Simulation summary

TM run on TiNiAl₆ (C2, No. 5) finished: density of states within about 0.4 eV of the Fermi energy = 0.413 states/eV per atom
HSE03 run on MnCo₂In (Fm3̄m, No. 225) finished: density of states within about 0.4 eV of the Fermi energy = 0.557 states/eV per atom, spin polarisation near the Fermi level = -59.27 %, largest local spin magnetic moment μ_spin = 3.796 Bohr magnetons
r2SCAN run on Cu₃AsSe₄ (P4̄3m, No. 215), P replacing Se, 1 in 16 finished: density of states within about 0.4 eV of the Fermi energy = 0.450 states/eV per atom
r2SCAN+rVV10 run on Sc₂Ge₃S₃Te₃ (R3m, No. 160), Mn replacing Sc (3-fold site), 1 in 6 finished: density of states within about 0.4 eV of the Fermi energy = 0.125 states/eV per atom, spin polarisation near the Fermi level = -0.19 %, net spin magnetic moment per cell = 5.002 Bohr magnetons, largest local spin magnetic moment μ_spin = 4.364 Bohr magnetons